Simulation summary

PET-MAD-S 1.6 (machine-learned potential) predicts that HfPtSi2 (Pmn21) has a lowest optical phonon at the zone centre (negative if imaginary) of 75.53 cm⁻¹.
PBEsol predicts that Sn2ZrTiO6 (P4/mmm) has a lowest optical phonon at the zone centre (negative if imaginary) of -216.8 cm⁻¹.
MACE-MPA-0 (machine-learned potential) gives rhombohedral IrPt (R-3m) (+3% biaxial strain in (10-10), no Poisson relaxation) a lowest optical phonon at the zone centre (negative if imaginary) of 68.44 cm⁻¹.
PBE+D3(BJ) predicts that 1T-PtSe2 (-2.25% (0001) biaxial strain) has a lowest optical phonon at the zone centre (negative if imaginary) of 165.5 cm⁻¹.
PET-OMAD-S (machine-learned potential) gives Ga7As3Sb4 (Cm) a lowest optical phonon at the zone centre (negative if imaginary) of 46.20 cm⁻¹.
MACE-MPA-0 (machine-learned potential) gives GeNbAsO6 (P312) a lowest optical phonon at the zone centre (negative if imaginary) of -122.5 cm⁻¹.
MACE-MPA-0 (machine-learned potential) predicts that orthorhombic Ti2CoNi3Si6 (Amm2) (remark: doubtful: it relaxed to a cell whose proportions differ from the given one's by over 8%) has a lowest optical phonon at the zone centre (negative if imaginary) of 66.21 cm⁻¹.
PBEsol predicts that rhombohedral Na2HCl (R-3m) (+3% (0001) biaxial strain) has a lowest optical phonon at the zone centre (negative if imaginary) of 123.8 cm⁻¹, a mean electronic relative permittivity of 2.839, a long-wavelength refractive index (mean over directions) of 1.685 and a birefringence (extraordinary less ordinary index) of -0.042.
PBEsol predicts that a sheet of WMoSe4 (+2.4% uniaxial strain along a shortest lattice vector, other dimensions held) has a lowest optical phonon at the zone centre (negative if imaginary) of 101.3 cm⁻¹.
PBE predicts that tetragonal InGa3Al2N6 (P-4m2) (-0.75% (110) biaxial strain) has a lowest optical phonon at the zone centre (negative if imaginary) of 92.17 cm⁻¹.
LDA gives orthorhombic PbGe3 (Cmcm) (using the SnGe3 cell parameters) a lowest optical phonon at the zone centre (negative if imaginary) of 21.41 cm⁻¹.
MACE-MPA-0 (machine-learned potential) gives ScSn3Ge4 (Pm-3m) a lowest optical phonon at the zone centre (negative if imaginary) of -58.91 cm⁻¹.